Zn2FeTeO6 (space group No. 1)
functional: r2SCAN+U
total magnetic moment per atom: 0.00 μB/atom

Ti4Fe2In5 (space group No. 10)
functional: DFT (r2SCAN)
total magnetic moment per atom: 0.00 μB/atom

CsRbAs (space group No. 51)
functional: r2SCAN+rVV10
total magnetic moment per atom: 0.11 μB/atom

Co9Si4B2 (space group No. 121)
functional: DFT (r2SCAN)
total magnetic moment per atom: 0.42 μB/atom